## alpha-Na₂CuP₂O₇
DFT (r2SCAN) results
magnetisation: 0.077 T

## LaScSi₄ (Pbam, No. 55)
DFT (r2SCAN) results
mean Bader charge (La): 1.47 e
mean Bader charge (Sc): 1.45 e
mean Bader charge (Si): -0.73 e